DFT results

Calculations on Ga-doped Ge (60 nm, 4×10²⁰ cm⁻³) on P-doped Ge (1×10¹⁷ cm⁻³) annealed for 0.003 s at 850 °C with r2SCAN solubilities by mass action, with pair-diffusion equations yield an electrically active surface concentration of 39.9 10¹⁹ cm⁻³.